Calculated properties

GGA-PBEsol run on Te substituting for Cu at the Σ9 (221)[11̄0] symmetric tilt grain boundary in fcc Cu, one tellurium atom for every 0.39 nm² of grain boundary, elongated normal to it at 0 K with transverse dimensions constrained, 80-site bicrystal of least width 5.1 Å, boundaries separated by 12 Å, strain based on the clean bicrystal's length, positive values tensile (remark: a rearranged structure's, as it has already given way in part) finished: normal stress (at 12% strain) = 9.1 GPa, normal stress (at 15% strain) = 10.9 GPa, normal stress (at 16.5% strain) = 11.0 GPa
GGA-PBEsol run on Zr substituting for Ni at the Σ9 (221)[1-10] symmetric tilt grain boundary in CsCl-type NiAl, one Zr atom per 0.25 nm² of boundary, pulled along its normal at 0 K with the lateral lattice held, 56-site bicrystal 4.0 Å across at its narrowest with boundaries 14 Å apart, strain counted from the clean bicrystal's length, tension positive (remark: a lower structure of the boundary may exist; not fully relaxed; a rearranged structure's, as it has already given way in part) finished: normal stress (at 30% strain) = 11.9 GPa
RPBE run on Cd substituting for Al at the Σ9 (221)[1-10] symmetric tilt grain boundary in fcc Al, one Cd atom per 0.48 nm² of boundary, pulled along its normal at 0 K with the lateral lattice held, 80-site bicrystal 5.6 Å across at its narrowest with boundaries 14 Å apart, strain counted from the clean bicrystal's length, tension positive finished: normal stress (at 0% strain) = -0.4 GPa, normal stress (at 3% strain) = 2.3 GPa, normal stress (at 6% strain) = 4.1 GPa, normal stress (at 9% strain) = 5.5 GPa, normal stress (at 12% strain) = 6.2 GPa, normal stress (at 12.75% strain) = 5.5 GPa
r²SCAN run on the Σ19 (331)[1-10] symmetric tilt grain boundary in fcc Ir, pulled along its normal at 0 K with the lateral lattice held, 28-site bicrystal 2.7 Å across at its narrowest with boundaries 13 Å apart, 450 eV cutoff, strain counted from the clean bicrystal's length, tension positive (remark: not fully relaxed) finished: normal stress (at 12.75% strain) = 22.7 GPa, normal stress (at 13.5% strain) = 20.8 GPa, normal stress (at 15% strain) = 21.0 GPa
RPBE run on Σ3 (111)[1-10] symmetric tilt grain boundary in fluorite CoSi2, tension ⊥ GB, T = 0 K, fixed lateral cell, 30-site bicrystal, min. width 3.8 Å, GB–GB distance 15 Å, E_cut 450 eV, ε vs. clean bicrystal length, tension > 0 (remark: a lower structure of the boundary may exist; the cell has a further fault beside this boundary; not fully relaxed) finished: normal stress (at 15.75% strain) = 15.5 GPa, normal stress (at 16.5% strain) = 15.8 GPa, normal stress (at 18% strain) = 16.7 GPa